Calculated properties

compound & space group & case & method & work function Φ [eV] \\
\hline
TiAl3-type Pt$_3$V & - & (0 0 1) surface & r2SCAN & 4.87 \\
Ti3MoAl2 & I4/mmm & (112) surface & r2SCAN & 3.81 \\
CoRe$_4$Si & I422 & (1 1 0) surface, no spin & r2SCAN & 4.69 \\
cubic Laves phase Os$_2$La & - & (1 1 0) surface & r2SCAN & 3.34 \\
ZrNbC2 & I41/amd & (100) surface & r2SCAN & 3.34 \\
IrNiNb & Imm2 & (1 1 0) surface, no spin & r2SCAN & 4.65 \\
ZnZr$_3$ & Pm$\bar{3}$m & (1 1 1) surface & r2SCAN & 4.00 \\
L12 TiIr3 & Pm-3m & (111) surface & r2SCAN & 5.01 \\
Al$_2$ZnPd$_2$ & P$\bar{3}$m1 & (01$\bar{1}$1) surface & r2SCAN & 4.37 \\
InMgSc & Cmmm & (0 1 0) surface & r2SCAN & 3.83 \\
La3Ga & Pm-3m & (100) surface & r2SCAN & 2.60 \\
HgY & Pm$\bar{3}$m & (1 1 0) surface & r2SCAN & 3.62 \\